Computed values

crystal & symmetry & system & functional & E$_f$ [eV/atom] \\
\hline
Ag$_{17}$CrK$_{36}$Sb$_{18}$ & P-1 & - & r2SCAN & -0.5 \\
YPO$_4$ (yttrium orthophosphate) & P-4m2 & - & r2SCAN & -3.1 \\
HfSc$_2$MgSe$_6$ & C2/m & spin polarization neglected & r2SCAN+rVV10 & -1.7 \\
Mg$_5$O$_3$ & P-3m1 & - & r2SCAN & -2.2 \\
Te$_2$S$_5$ & P2$_1$2$_1$2$_1$ & - & r2SCAN & 0.1 \\
Hg$_2$Pt$_3$Se$_2$ & R-3m & - & r2SCAN & -0.2 \\
CuRhBaGe$_2$ & I-4m2 & - & r2SCAN+rVV10 & -0.5 \\
InCuGe$_2$P$_4$ & P-42c & - & r2SCAN+rVV10 & -0.2 \\